HSE06 hybrid DFT predicts that CuMn₂(PO₄)₃ (P1̄) has a calculated E_gap of 2.53 eV.
HSE06 hybrid DFT predicts that MgRuO₄ (P2₁/c) has a calculated E_gap of 0.78 eV.
r2SCAN meta-GGA gives SrCa₄Ir (Immm) a calculated E_gap of 0.00 eV.
HSE06 hybrid DFT gives WMn2P12 (C2/c) a calculated E_gap of 0.54 eV.
HSE06 hybrid DFT gives Rb₃KTl₂F₆ (C2/m) a calculated E_gap of 5.00 eV.
r2SCAN+rVV10 predicts that C₁₁H₁₀AgF₃N₆O₃S (P1̄) has a calculated E_gap of 3.88 eV.
HSE06 hybrid DFT gives MnFe2F6 (P42/mnm) a calculated E_gap of 3.57 eV.
HSE06 hybrid DFT gives Nd₆Si₄S₁₇ (P1̄) (remark: 4f levels left out) a calculated E_gap of 3.43 eV.
HSE06 hybrid DFT gives C₈H₆Cl₂O₂ (P1̄) a calculated E_gap of 4.37 eV.
HSE06 hybrid DFT gives K₃Sr₂AmO₆ (C2/m) a calculated E_gap of 2.85 eV.
HSE06 hybrid DFT predicts that Y₂SiO₄Se (Pbcm) has a calculated E_gap of 3.60 eV.
HSE06 hybrid DFT predicts that KMnCrCl₆ (P3̄1c) has a calculated E_gap of 3.36 eV.
r2SCAN meta-GGA predicts that NiGa₄ (Im3̄m) has a calculated E_gap of 0.00 eV.
HSE06 hybrid DFT predicts that CsLiTiBr₆ (P312) has a calculated E_gap of 2.85 eV.
HSE06 hybrid DFT gives RaIn₂Po₄ (I422) a calculated E_gap of 0.84 eV.
HSE06 hybrid DFT gives CaGe₂P₂ (P4₂mc) a calculated E_gap of 0.81 eV.
HSE06 hybrid DFT gives RbCo5S8 (C2/m) a calculated E_gap of 1.27 eV.
HSE06 hybrid DFT predicts that rhodium trifluoride (Fd3̄m) has a calculated E_gap of 3.18 eV.
r2SCAN meta-GGA gives YIr3Si2 (P6/mmm) a calculated E_gap of 0.00 eV.
r2SCAN meta-GGA predicts that Mg₁₄CoBi (P6̄m2) has a calculated E_gap of 0.00 eV.
GW (G0W0@r2SCAN) predicts that B₂S₂O₉ (C2) has a calculated E_gap of 10.99 eV.
HSE06 hybrid DFT gives BaYMnSe₄ (P1̄) a calculated E_gap of 0.96 eV.
HSE06 hybrid DFT predicts that RbKTe₂ (P6̄2m) has a calculated E_gap of 1.17 eV.
HSE06 hybrid DFT gives CaAgSeF (P4/nmm) a calculated E_gap of 2.05 eV.
HSE06 hybrid DFT gives C₆H₆I₂N₂O (P1̄) a calculated E_gap of 2.95 eV.
HSE06 hybrid DFT predicts that Cs₅AuP₂ (P6₃/mmc) has a calculated E_gap of 0.81 eV.
HSE06 hybrid DFT predicts that LiCuRhF₆ (C2/c) has a calculated E_gap of 3.44 eV.
HSE06 hybrid DFT gives C₄H₁₄MoN₂S₄ (P1̄) a calculated E_gap of 2.86 eV.
HSE06 hybrid DFT predicts that C28H30N4O4 (P-1) has a calculated E_gap of 3.54 eV.
r2SCAN meta-GGA predicts that yttrium diselenide (P4/nmm) has a calculated E_gap of 0.00 eV.
HSE06 hybrid DFT gives CaV₂O₂F₈ (C2/m) a calculated E_gap of 5.25 eV.
r2SCAN meta-GGA predicts that LiCaRuF₆ (P3̄1c) has a calculated E_gap of 0.89 eV.